First-principles data

Compound  Symmetry  Theory  R at λ = 450 nm [%]  R at λ = 550 nm [%]  R at λ = 633 nm [%]  R at λ = 650 nm [%]
Ti₂RhPtAl₂  P6̄m2  r2SCAN  56  56  59  59
Ba2Ag2Zn3  C2/m  r2SCAN  55  56  62  62